Computed values

compound & symmetry & theory & volume [Å^3/atom] \\
\hline
tetragonal BiGa2Sb & P-4m2 & PBEsol & 30.1 \\